{"compound": "Mg10Zn3Ga3", "space_group": "P-62m", "method": "r2SCAN meta-GGA", "real part ε1 of the complex permittivity for 633 nm light": -30, "imaginary part of the dielectric function at 633 nm": 24}